DFT results

Hf6Co5Pt (space group Cmmm); r2SCAN meta-GGA; calculated E_gap with SO coupling: 0.00 eV
Zr2TiPd4Sb4 (space group I-42m); r2SCAN meta-GGA; average Bader volume per Zr atom: 14.9 Å^3; average Bader volume per Ti atom: 11.5 Å^3; average Bader volume per Pd atom: 22.5 Å^3; average Bader volume per Sb atom: 28.5 Å^3
weberite-type Ba2U2O7; HSE06 hybrid DFT; calculated minimum direct band gap: 3.63 eV
Ba2Rh5Sn4 (space group Fmmm); r2SCAN meta-GGA; shear elastic modulus: 40.5 GPa; E: 106 GPa; Poisson ratio: 0.31; mass density: 8.30 g/cm^3; bulk modulus of elasticity: 86.6 GPa; universal anisotropy index (5G_V/GR + KV/KR − 6): 0.51
Pd3PtCu2 (space group Cmmm); r2SCAN meta-GGA; average Bader volume per Pd atom: 14.9 Å^3; average Bader volume per Pt atom: 17.0 Å^3; average Bader volume per Cu atom: 11.0 Å^3
BaCoP (space group P21/c); r2SCAN meta-GGA; average Bader volume per Ba atom: 27.9 Å^3; average Bader volume per Co atom: 16.6 Å^3; average Bader volume per P atom: 26.1 Å^3
DyMgSn (space group I4/mmm); r2SCAN meta-GGA; average interband ε₂ between 800 and 2500 nm: 23
Hf2Ir3Al9 (space group Cmcm); r2SCAN meta-GGA; elastic tensor component C44: 109 GPa; elastic tensor component C55: 104 GPa; elastic tensor component C66: 99.7 GPa